crystal & case & theory & remark & result \\
\hline
Sn-O bond-breaking step in the wet etch of SnF3-OSi(OH)3 (cluster model of Sn silicate) by aqueous HF with H3O⁺ & 3 additional explicit water molecules, 1 M preassociated etchant, incoming ligand binds to the metal first & ωB97M-V/SMD//B3LYP-D4 & this method missed its lab check; the change with temperature is unreliable; the metal has fewer neighbors than in many solids, so may react far more easily than its film; the metal may hold too few waters; ωB97M-V's barriers on metals are below measured ones; forms with a further bridge, which can be much lower, were left out & effective activation Gibbs energy at 80 °C (maximum rise above the lowest preceding minimum, reactants included) 31.1 kJ mol⁻¹; per-bond log10 TST rate (rate in s⁻¹) for 1 M preassociated etchant at T = 80 °C 8.3 \\
aqueous-phase rupture of the Ta–N linkage in TaO(OH)2-NHTaO(OH)2, a molecular model of surface-oxidised tantalum nitride, by H2O2 whose O–O bond stays unbroken & pathway with the entering group first bound to the metal, at 1 M etchant with 3 more explicit waters & ωB97M-V/SMD//B3LYP-D4 & this method missed its lab check; the change with temperature is unreliable; the metal has fewer neighbors than in many solids, so may react far more easily than its film; the metal may hold too few waters; ωB97M-V's barriers on metals are below measured ones; forms with a further bridge, which can be much lower, were left out & effective activation Gibbs energy at 80 °C (maximum rise above the lowest preceding minimum, reactants included) 43.8 kJ mol⁻¹; base-10 logarithm of the per-bond Eyring rate in s⁻¹ at 80 °C and an etchant concentration of 1 mol L⁻¹ 6.4 \\
the aqueous oxidation of the In-As bond of In(OH)2(H2O)-AsH2 (a cluster model of InAs) by H2O2 & no further explicit waters, etchant at 1 mol/L, multistep oxidation & ωB97M-V/SMD//B3LYP-D4 & this method missed its lab check; the change with temperature is unreliable; B3LYP-D4 and ωB97M-V disagree, so the saddle may be misplaced; probably too high, as this functional overestimates saddles with a long O-O bond; the metal has fewer neighbors than in many solids, so may react far more easily than its film; the metal may hold too few waters; ωB97M-V's barriers on metals are below measured ones & effective activation Gibbs energy at 80 °C (maximum rise above the lowest preceding minimum, reactants included) 134.4 kJ mol⁻¹; base-10 logarithm of the per-bond Eyring rate in s⁻¹ at 80 °C and an etchant concentration of 1 mol L⁻¹ -7.0 \\
the aqueous cleavage of the Si-O bond of Si(OH)2F-OSi(OH)3 (a cluster model of SiO2) by acid hydrolysis with H3O⁺ & 2 further explicit waters, etchant at 1 mol/L, associative path & ωB97M-V/SMD//B3LYP-D4 & this method missed its lab check; the change with temperature is unreliable; probably too high, as the hydronium must stay beside the bond & effective activation Gibbs energy at 80 °C (maximum rise above the lowest preceding minimum, reactants included) 94.6 kJ mol⁻¹; base-10 logarithm of the per-bond Eyring rate in s⁻¹ at 80 °C and an etchant concentration of 1 mol L⁻¹ -1.1; effective activation Gibbs energy at 160 °C (maximum rise above the lowest preceding minimum, reactants included) 111.4 kJ mol⁻¹; base-10 logarithm of the per-bond Eyring rate in s⁻¹ at 160 °C and an etchant concentration of 1 mol L⁻¹ -0.5 \\
cleavage of the Si–Ge bond by aqueous OH⁻ in the Si(GeH3)(OH)2-GeH3 cluster model of SiGe & microsolvated by 6 extra waters, 1 mol/L etchant, associative route & ωB97M-V/SMD//B3LYP-D4 & this method missed its lab check; the change with temperature is unreliable; ωB97M-V's barriers for Ge and SiGe are far above those from measured etch rates & effective activation Gibbs energy at 80 °C (maximum rise above the lowest preceding minimum, reactants included) 58.1 kJ mol⁻¹; base-10 logarithm of the per-bond Eyring rate in s⁻¹ at 80 °C and an etchant concentration of 1 mol L⁻¹ 4.3 \\
aqueous cleavage of the Si-Cl bond of Si(SiH3)3-Cl (a cluster model of silicon after a halogen's etch) by HO2⁻ (keeping its O-O bond) & microsolvated by 3 extra waters, 1 mol/L etchant, associative route & ωB97M-V/SMD//B3LYP-D4 & this method missed its lab check; the change with temperature is unreliable; rough, as its top isn't a saddle & effective activation Gibbs energy at 80 °C (maximum rise above the lowest preceding minimum, reactants included) 24.2 kJ mol⁻¹; base-10 logarithm of the per-bond Eyring rate in s⁻¹ at 80 °C and an etchant concentration of 1 mol L⁻¹ 9.3 \\
aqueous-phase reaction of H2O2 with the titanium silicate model cluster Ti(OH)3–OSi(OH)3 that breaks the Ti–O bond but preserves the O–O bond & pathway with the entering group first bound to the metal, at 1 M etchant with 3 more explicit waters & ωB97M-V/SMD//B3LYP-D4 & this method missed its lab check; the change with temperature is unreliable; the metal has fewer neighbors than in many solids, so may react far more easily than its film; the metal may hold too few waters; ωB97M-V's barriers on metals are below measured ones; forms with a further bridge, which can be much lower, were left out & effective activation Gibbs energy at 80 °C (maximum rise above the lowest preceding minimum, reactants included) 41.8 kJ mol⁻¹; base-10 logarithm of the per-bond Eyring rate in s⁻¹ at 80 °C and an etchant concentration of 1 mol L⁻¹ 6.7 \\
H3PO4 attack on a Cd(OH)(H2O)2-SeH cluster representing CdSe with Cd–Se bond rupture in aqueous medium & 3 additional explicit water molecules, 1 M etchant, direct pathway without adduct formation & ωB97M-V/SMD//B3LYP-D4 & this method missed its lab check; the change with temperature is unreliable; the metal has fewer neighbors than in many solids, so may react far more easily than its film; the metal may hold too few waters; ωB97M-V's barriers on metals are below measured ones & ΔG‡ at 80 °C (maximum rise in G from the reactants or any prior on- or off-path minimum) 42.3 kJ mol⁻¹; base-10 logarithm of the per-bond Eyring rate in s⁻¹ at 80 °C and an etchant concentration of 1 mol L⁻¹ 6.6; ΔG‡ at 160 °C (maximum rise in G from the reactants or any prior on- or off-path minimum) 40.6 kJ mol⁻¹; base-10 logarithm of the per-bond Eyring rate in s⁻¹ at 160 °C and an etchant concentration of 1 mol L⁻¹ 8.1 \\